Computed values

r2SCAN+rVV10 predicts that the reaction B-N + NH3 → B-NH2 + H-N of one molecule with one B-N bond in Si28B24N54C8H10 model of amorphous SiBCN with 8 at.% hydrogen (at one 1.51 Å bond picked for a low product, with the attacked B bonded to 3 N, and the leaving N to 1 B and 2 Si at angles of 96° and 105° to the bond, at the transition state) (remark: the glass is a bond-switching model; other bonds change too; the search may have missed a lower form) has a Bader charge of the attacked B of 2.14 e, a Bader charge of the leaving N of -2.11 e, a Bader charge of the molecule's N of -1.53 e and a Bader charge of the transferred H of 0.47 e.